Calculated properties

We ran r2SCAN on BeSeO (P213) (remark: doubtful: the cell and its end members may not have kept one structure) and found that its energy relative to the composition-weighted average of BeO$_2$ and BeSe$_2$ in their Pa$\bar{3}$ forms is 208.8 meV/atom.